{"formula": "methylated amorphous SiO2 with 2.8 Si-CH3/nm² and 1.4 OH/nm² (model of SiOCH)", "case": "reaction [C2H3O2]* + HfCl4 → Cl* + [C2H3O2]HfCl3 at a full inhibitor layer of acetic acid (bound by AcOH + OH* → C2H3O2* + H2O; 0.7 per nm²), 1.45 nm² cell, gas at 10 Pa", "xc": "transition-state theory on ωB97M-V//r2SCAN+rVV10", "remark": "not checked against measurements; one patch of a glass that a learned potential made; the slab may have a lower form; with estimated vibrations", "log k (base 10, k in s⁻¹) for the surface reaction from the adsorbed state at 250 °C": -1.2}
{"formula": "gas-phase reaction IrBr2 → IrBr + Br", "xc": "r2SCAN-D4//PBE0-D3(BJ)", "remark": "not checked against measurements; spin-orbit coupling is treated only roughly", "bond-breaking enthalpy at 298 K [kJ/mol]": 361.0}
{"formula": "Ni(Me-amd)2 adsorbed on Al/Ni-terminated NiAl(110)", "case": "Me-amd: N,N'-dimethylacetamidinate", "xc": "detailed balance with unit sticking on r2SCAN+rVV10//rev-vdW-DF2", "remark": "the same calculation in rev-vdW-DF2 missed its lab check on binding energies", "log10 of the rate constant for desorption in s⁻¹ at 200 °C": -14.4, "log10 of the rate constant for desorption in s⁻¹ at 300 °C": -8.2, "log10 of the rate constant for desorption in s⁻¹ at 400 °C": -3.8}
{"formula": "gaseous AlH2(SiH3)", "case": "name: dihydrido(silyl)aluminium", "xc": "binary-encounter-Bethe (BEB) theory on Hartree-Fock orbitals with an ωB97M-V threshold", "remark": "not checked against measurements", "peak electron-impact TICS [Å²]": 8.79, "incident electron energy at maximum ionization cross section [eV]": 56}
{"formula": "gaseous HfCl3(Me-amd)", "case": "name: trichloro(N,N'-dimethylacetamidinato)hafnium", "xc": "binary-encounter-Bethe (BEB) theory on Hartree-Fock orbitals with an ωB97M-V threshold", "remark": "not checked against measurements; Hartree-Fock's electronic state may differ from DFT's", "total ionisation cross section σ_ion for 70 eV electrons [Å²]": 25.8, "total ionisation cross section σ_ion for 100 eV electrons [Å²]": 25.2, "total ionisation cross section σ_ion for 200 eV electrons [Å²]": 20.0, "total ionisation cross section σ_ion for 500 eV electrons [Å²]": 11.8, "total ionisation cross section σ_ion for 1000 eV electrons [Å²]": 7.12}
{"formula": "polar orthorhombic (Pca21) Hf0.5Zr0.5O2 with Sr on 3.12% of the cation sites and compensating vacancies on 1.56% of the O sites", "case": "(111) film at -1% biaxial strain, one quasi-random Zr16Hf15SrO63 cell", "xc": "HSE06 on r2SCAN+rVV10 geometries", "remark": "not checked against measurements", "calculated energy gap (counting any defect levels) [eV]": 5.2}
{"formula": "dissociation step B2* → 2B* on the silicon-terminated (011) surface of PtSi (indexed with b < a < c)", "xc": "r2SCAN+rVV10//rev-vdW-DF2", "remark": "not checked against measurements", "reaction energy E_rxn, non-interacting separate adsorbates [eV]": 0.36}
{"formula": "isolated Nb atom on unsupported graphene with a divacancy whose rim has 4 C sites occupied by N", "xc": "rev-vdW-DF2 on r2SCAN+rVV10 geometries", "remark": "the same calculation in r2SCAN+rVV10 missed its lab check", "binding strength at the deepest site, measured from the isolated atom (positive if bound) [eV]": 8.20, "transition-state energy relative to the isolated atom, for passage through the sheet [eV]": -7.45, "energy at the most stable site relative to an adatom on the pristine sheet [eV]": -6.73, "energy at the top of the pass-through path measured from the adatom state on the pristine monolayer [eV]": -5.98}
{"formula": "clean ruthenium (0001) surface", "case": "reaction RuCp2 → C10H9Ru* + H* (by C-H scission; RuCp2 = bis(cyclopentadienyl)ruthenium), 1.01 nm² cell, gas at 10 Pa", "xc": "transition-state theory on rev-vdW-DF2//r2SCAN+rVV10", "remark": "this method missed its lab check on sticking probabilities; a higher saddle may lie on the way; assumes that the H is carried off; crowded by its periodic images; the adsorbed molecule has a nearly broken bond", "log10 of the net turnover frequency in s⁻¹ at 150 °C, neglecting competing reactions": 4.2, "log10 of the net turnover frequency in s⁻¹ at 250 °C, neglecting competing reactions": 4.2, "log10 of the net turnover frequency in s⁻¹ at 350 °C, neglecting competing reactions": 4.1, "log10 of the net turnover frequency in s⁻¹ at 450 °C, neglecting competing reactions": 4.1}
{"formula": "amorphous MoO3 with an OH density of 4.1 nm⁻², as a model of native Mo oxide", "case": "reaction O-H* + HfCl4 → O-HfCl3* + HCl at a full inhibitor layer of (dimethylamino)trimethylsilane (bound by SiMe3(NMe2) + H* → SiC3H9* + C2H7N; 2.7 per nm²), less one molecule per cell,, 1.46 nm² cell, gas at 10 Pa", "xc": "transition-state theory on optB88-vdW//r2SCAN+rVV10", "remark": "not checked against measurements; a surface atom is drawn up, over an unknown barrier; one patch of a glass that a learned potential made; with estimated vibrations", "log10 of the rate coefficient for desorption of the gaseous product in s⁻¹ at 250 °C": 12.8}
{"formula": "single Cu adatom on Cu(100) with a 3:1 Cu:Si mixed surface layer", "xc": "RPBE", "remark": "the same calculation in r2SCAN+rVV10 missed its lab check on metal adatoms; the added element's arrangement is assumed", "E_ads (vs. isolated atom, negative = bound) [eV]": -2.549}
{"formula": "gaseous BBr3(thf)", "case": "name: tribromo(tetrahydrofuran)boron", "xc": "ωB97M-V//ωB97X-D3(BJ)", "contribution of bromine 4p atomic orbitals to the molecular orbital that loses an electron on vertical ionization [%]": 100, "r_rms of the orbital vacated on vertical ionisation [Å]": 2.3}
{"formula": "amorphous In-Ga-Zn-O (In:Ga:Zn = 2:1:2)", "case": "O atom (bonded to 1 In, 2 Ga and 1 Zn at 1.89 to 2.48 Å), defect-free, quenched sample 4", "xc": "HSE06 on r2SCAN geometries", "remark": "such values missed their lab check; a learned potential made the glass; the sign means little, as η is near 1", "oxygen-17 quadrupolar coupling C_Q [MHz]": -1.65}
{"formula": "the (101)[010] symmetric tilt grain boundary in C11b WSi2", "xc": "PBEsol + Landauer transport", "remark": "the same calculation in r2SCAN missed its lab check on pure metals' clean boundaries; sensitive to the cell, as the crystal has few channels", "resistance–area product (RA) [fΩ m²]": 3.13, "mean electron reflection probability [%]": 32.8, "area-normalized Landauer conductance [×10¹⁵ S/m²]": 0.1047}
{"formula": "a 3-atom Ni cluster on bare β-Si3N4(0001)", "case": "lowest heaped or upright form", "xc": "r2SCAN+rVV10", "remark": "the surface is metastable, as it has a lower form", "closest Ni···Ni contact within the cluster [Å]": 2.28, "d_min to surface N [Å]": 2.04, "Bader charge transfer from the cluster to the support (positive when the cluster loses electrons) [e]": 0.70, "net spin magnetization of the cluster by Hirshfeld partitioning [μ_B]": 2.8, "energy to detach the cluster from the support with its shape held frozen (positive if bound) [eV]": 5.82}
{"formula": "amorphous In-Ga-Zn-O (In:Ga:Zn = 1:4:1)", "case": "O atom (bonded to 3 Ga; 2.97 Å from the defect) at interstitial H (charge +1; as a hydroxyl; nearest metals Ga at 2.4 Å, Ga at 2.6 Å, In at 2.6 Å, Ga at 2.8 Å and Ga at 2.9 Å)", "xc": "r2SCAN", "remark": "not checked against measurements; a learned potential made the glass; includes a lasting rearrangement of the glass; without the cell's charged background, about 0.2 eV higher per unit of positive charge; with the core hole its sign may differ", "O 1s BE shift (initial state only) vs. mean O BE of the defect-free film [eV]": 0.19, "initial-state O 1s core-level shift (CLS) from the same atom's binding energy in the pristine structure [eV]": 0.37}